Calculated properties

DFT-PBEsol run on ordered Ge0.5Si0.5O2 (P-421m), (001) face, slab thickness = 5.6 Å finished: surface formation energy = 1.21 J/m²
DFT-PBEsol run on La2Pd2Cu (Immm), (100) surface, 9.1 Å film finished: surface formation energy = 1.20 J/m²
EAM (force field) run on Pd5Au4Ag2 (P-1), (010) surface, 9.6 Å film finished: surface formation energy = 1.41 J/m²
DFT-HSE06 run on Al1 Rh5 Ti4 (P4/mmm), (110) face, slab thickness = 8.2 Å (remark: doubtful: it includes the strain energy of another functional's geometry) finished: surface formation energy = 2.10 J/m²
DFT-HSE06 run on Pd1 Sc1 Y1 (P-62m), (10-10) face, slab thickness = 18.3 Å (remark: doubtful: it includes the strain energy of another functional's geometry) finished: surface formation energy = 1.23 J/m²
DFT-PBEsol run on InGa3N2As2 (Cm), (010) surface, 3.6 Å film finished: surface formation energy = 0.04 J/m²
DFT-HSE06 run on Hf1 Mo1 N4 Ti2 (P-3m1), (11-20) face, slab thickness = 7.3 Å (remark: doubtful: it includes the strain energy of another functional's geometry) finished: surface formation energy = 2.27 J/m²
DFT-HSE06 run on Zr6SnBi2 (P-62m), (10-10) surface, 20.0 Å film (remark: doubtful: it includes the strain energy of another functional's geometry) finished: surface formation energy = 1.43 J/m²
DFT-r2SCAN run on In4GaP4As (I-4m2), (100) surface, 6.2 Å film (remark: doubtful: it includes the strain energy of another functional's geometry) finished: surface formation energy = 0.75 J/m²
DFT-HSE06 run on Ag3 In2 La1 (P63/mmc), (10-10) face, slab thickness = 8.3 Å (remark: doubtful: it includes the strain energy of another functional's geometry) finished: surface formation energy = 0.84 J/m²
DFT-r2SCAN run on Al1 Na1 Se2 (I4/mcm), (100) face, slab thickness = 7.5 Å finished: surface formation energy = 0.17 J/m²
PET-MAD-S 1.6 (machine-learned potential) run on Hf1 Pd4 Zn5 (P4/mmm), (101) face, slab thickness = 6.0 Å finished: surface formation energy = 1.61 J/m²
HISS run on Cu1 Nb6 Ni1 (I4/mmm), (100) face, slab thickness = 6.9 Å (remark: doubtful: it includes the strain energy of another functional's geometry) finished: surface formation energy = 2.42 J/m²
DFT-HSE06 run on ZnGeO3 (Pnma), (100) surface, 7.6 Å film finished: surface formation energy = 1.03 J/m²
DFT-PBEsol run on InGa2Al2P5 (I-4m2), (100) surface, 7.8 Å film finished: surface formation energy = 0.86 J/m²
PET-OMat-S (machine-learned potential) run on Cd3 Se2 Te1 (Cc), (010) face, slab thickness = 3.8 Å finished: surface formation energy = 0.18 J/m²
DFT-r2SCAN run on C4 Hf1 Mo1 Nb2 (C2/m), (010) face, slab thickness = 7.9 Å finished: surface formation energy = 3.13 J/m²
DFT (LDA) run on MgLaAgSi2 (I-4m2), (100) surface, 4.2 Å film (remark: doubtful: it includes the strain energy of another functional's geometry) finished: surface formation energy = 1.25 J/m²
PET-OMAD-S (machine-learned potential) run on Mo1 V1 (Fd-3m), (110) face, slab thickness = 17.2 Å finished: surface formation energy = 2.91 J/m²
DFT (LDA) run on FePd3Cu (Cmcm), (001) surface, 5.8 Å film (remark: doubtful: it includes the strain energy of another functional's geometry) finished: surface formation energy = 2.21 J/m²
DFT (LDA) run on Ba1 Cu8 P4 (P-1), (100) face, slab thickness = 5.0 Å (remark: doubtful: it includes the strain energy of another functional's geometry) finished: surface formation energy = 1.50 J/m²
HISS run on Ba8 Pd2 Pt3 (C2/m), (110) face, slab thickness = 15.3 Å (remark: doubtful: it includes the strain energy of another functional's geometry) finished: surface formation energy = 0.41 J/m²
DFT-r2SCAN run on I2 O4 Pb3 Te1 (Amm2), (010) face, slab thickness = 8.6 Å finished: surface formation energy = 0.51 J/m²
DFT-HSE06 run on Cu1 Mg4 Zn1 (I422), (100) face, slab thickness = 16.4 Å (remark: doubtful: it includes the strain energy of another functional's geometry) finished: surface formation energy = 0.97 J/m²
DFT-PBEsol run on Cu3In (I4/mmm), (100) surface, 9.5 Å film finished: surface formation energy = 1.38 J/m²
WC run on Mn5 Rh1 (P-62m), (10-10) face, slab thickness = 15.1 Å (remark: doubtful: it includes the strain energy of another functional's geometry) finished: surface formation energy = 3.53 J/m²
DFT-r2SCAN run on ordered Zr0.8Ti0.2C (I4/mmm), (110) face, slab thickness = 9.2 Å finished: surface formation energy = 1.64 J/m²
MACE-MPA-0 (machine-learned potential) run on Bi2 Ni1 Zr4 (I4/mcm), (101) face, slab thickness = 11.5 Å finished: surface formation energy = 1.27 J/m²
r²SCAN+D3(BJ) run on Ga2 O7 Si2 (P21/c), (010) face, slab thickness = 9.4 Å finished: surface formation energy = 1.33 J/m²
HISS run on Al1 In2 Sc5 (I4/mmm), (100) face, slab thickness = 4.5 Å (remark: doubtful: it includes the strain energy of another functional's geometry) finished: surface formation energy = 1.04 J/m²
PBEsol+U run on NaFeO6I (P312), (11-20) surface, 7.5 Å film (remark: doubtful: it includes the strain energy of another functional's geometry) finished: surface formation energy = 0.78 J/m²
HISS run on Ta6Ni7 (R-3m), (10-11) surface, 12.3 Å film (remark: doubtful: it includes the strain energy of another functional's geometry) finished: surface formation energy = 3.00 J/m²